Q: What does r²SCAN with HSE06 band edges give for an interstitial carbon atom in ordered In0.5Al0.5P (P-4m2) (remark: a lower state may be missing)?
A: The lowest stable charge state is -1 e.

Task: estimate the DD-RSH-CAM result for Pd on Al's site in Ga7AlAs8 (F-43m) (an ordered alloy) (remark: a lower state may be missing).
Answer: lowest stable charge state -2 e